Calculated properties

According to DFT (PBEsol), PbB2GeO6 (R-3) (under biaxial strain of -1.5% in the (0001) plane) has a lattice parameter a of 4.734 Å, a unit-cell edge length c of 16.89 Å, a density ρ of 6.039 g cm⁻³, a ⟨dNN⟩ of 1.544 Å, a minimum first-shell distance around B of 1.377 Å and a longest center-to-vertex distance in the B coordination polyhedron of 1.377 Å.

According to PBE+U, RbMnF5 (Pmc21) has a total magnetic moment per atom of 0.43 μB per atom.

At the DFT (PBE) level, Ti4Pt3NiSi8 (Pm) shows a volume of 15.4 Å³ per atom.

At the DFT (PBE) level, Pd2Cu3 (P4/mmm) (+1.12% shear, axes [110] and [001]) (remark: doubtful) shows a density of electronic states g(E) within roughly 0.2 eV on either side of the Fermi level of 0.415 states/eV per atom.